Crystal; Space group; Functional; Calculated bandgap energy [eV]
Al2SrC2; P-3m1; DFT (LDA); 0.39